We ran r2SCAN+rVV10 on CaPtO<sub>3</sub>(110) covered by Ti<sub>2</sub>GaN(0001) and found that its shortest interfacial contact distance is 1.93 Å and its interface dipole is -0.45 eV.
When a-Ti<sub>0.7</sub>Hf<sub>0.3</sub>O<sub>2</sub> on an InP substrate is calculated with r2SCAN with hybrid band edges (remark: a learned potential made the glass; this method failed its lab check), the CBO (Ti<sub>0.7</sub>Hf<sub>0.3</sub>O<sub>2</sub> relative to InP) is 1.465 eV and the VBO (InP relative to Ti<sub>0.7</sub>Hf<sub>0.3</sub>O<sub>2</sub>) is 2.123 eV.